## Pt3Ni7 (Pmm2)
HSE06 results
theoretical band-gap energy: 0.00 eV

## Ag7Al (I4/mmm), (100) surface, 10.1 Å film
HSE06 results
theoretical band-gap energy: 0.00 eV

## TiNb₂Ga₂, (100) film, approximately 14 Å thick, indexed in the ordered unit cell, with In on the outermost Ga sites
HSE06 results
theoretical band-gap energy: 0.00 eV

## cubic Ti₂Rh₆B(111) surface (Fm3̄m), 13.5 Å thick layer
BLYP results
theoretical band-gap energy: 0.00 eV

## MnFe2Ni3 (Amm2), (110) surface, 3.7 Å film
HSE06 results
theoretical band-gap energy: 0.00 eV

## monoclinic Ca₃Ag₂F₈(100) surface (P2/m), 6.7 Å thick layer
HSE06 results
theoretical band-gap energy: 4.02 eV

## hexagonal Sr₂NiCu(101̄0) surface (P6₃/mmc), 7.2 Å thick layer
r2SCAN results
theoretical band-gap energy: 0.00 eV

## tetragonal ordered BaMgAl₀.₂₅Ga₀.₇₅ (I4mm)
r2SCAN results
theoretical band-gap energy: 0.00 eV

## monoclinic AlGaS₂Te (Cm)
PBEsol results
theoretical band-gap energy: 0.00 eV

## tetragonal CuAg₂InTiSe₄ (P4̄2m)
WC results
theoretical band-gap energy: 1.05 eV

## GaSnBi, (110) film, thickness ≈ 12 Å, In substituted for the outermost Ga
HSE06 results
theoretical band-gap energy: 0.00 eV

## monoclinic Zr₃Nb₂N₅ (C2/m)
r2SCAN results
theoretical band-gap energy: 0.00 eV

## orthorhombic YTeBr (Pmmn), sheet, 2-layer slab
HSE06+D3 results
theoretical band-gap energy: 2.11 eV

## Se, (001) film, about 11 Å thick, with S for the outermost Se
HSE06+D3(BJ) results
theoretical band-gap energy: 0.00 eV

## hexagonal CaYS₂(112̄0) surface (P6₃/mmc), 9.7 Å thick layer
PBEsol results
theoretical band-gap energy: 0.00 eV

## trigonal BaCa₂Br₆(112̄0) surface (P3̄1m), 11.0 Å thick layer
HSEsol results
theoretical band-gap energy: 5.44 eV

## trigonal H₂Cd₂O₃ (P3̄m1), sheet, layer count 1
HSE06+D3 results
theoretical band-gap energy: 2.43 eV

## tetragonal BaMg₂PtAu(100) surface (I4mm), 4.4 Å thick layer
HSE06 results
theoretical band-gap energy: 0.00 eV

## fcc neptunium dihydride(111) surface, 11.8 Å thick layer
rVV10 results
remark: not the ground state
theoretical band-gap energy: 0.00 eV

## tetragonal Zn₂OSe(110) surface (I4̄2d), 7.2 Å thick layer
HSE06 results
theoretical band-gap energy: 2.43 eV

## tetragonal MgRu₂Ge₂(100) surface (I4/mmm), 8.4 Å thick layer
PBEsol results
theoretical band-gap energy: 0.00 eV

## SrCaAuAl (Amm2), (010) surface, 8.7 Å film
HSE06 results
theoretical band-gap energy: 0.00 eV

## monoclinic SnPtS₂Se₂ (Cm), sheet, 4-layer slab
r²SCAN+D3(BJ)-ATM+SOC results
remark: doubtful: the gap is so narrow that the bands may be crossed or inverted
theoretical band-gap energy: 0.11 eV

## Pb2CdSnTe4 (P4mm)
BEEF-vdW results
theoretical band-gap energy: 0.00 eV

## cubic MgTaRu₂ (Fm3̄m)
WC results
theoretical band-gap energy: 0.00 eV

## monoclinic ThSe₂Cl₂ (C2/m)
r²SCAN+rVV10 results
theoretical band-gap energy: 1.30 eV

## TiTa5 (P21/m), (010) surface, 9.2 Å film
HSE06 results
theoretical band-gap energy: 0.00 eV

## monoclinic InTaO₃ (C2/m)
HSE06 results
theoretical band-gap energy: 2.23 eV

## RbAg3Te2 (C2/m), (110) surface, 13.0 Å film
HSE06 results
theoretical band-gap energy: 1.46 eV

## tetragonal K₂NaNbO₄(100) surface (I4̄), 8.6 Å thick layer
HSE12s results
theoretical band-gap energy: 4.72 eV

## monoclinic Ca₂MgCoRh (C2/c)
HSE06 results
theoretical band-gap energy: 0.00 eV

## triclinic MgHg₂STeSe (P1)
HISS results
theoretical band-gap energy: 1.20 eV